DFT results

## β-Ga2O3 (C2/m), vacancy on O's site, fourfold O site, neutral
GGA-PBEsol results
remark: a lower structure may have been missed; this charge state may not be the stable one
distance from the vacancy to the nearest Ga atom: 1.55 Å
radial distance r from the vacancy to the 2nd nearest of its neighbouring Ga atoms: 2.00 Å
vacancy–Ga distance (3rd to 4th nearest Ga atoms): 2.16 Å

## gallium(III) nitride (GaN), N vacancy, charge state +1
GGA-PBEsol results
remark: a lower structure may have been missed; this charge state may not be the stable one
gallium–vacancy separation for the 3 closest gallium atoms: 1.96 Å
vacancy–Ga distance (4th nearest Ga atom): 1.99 Å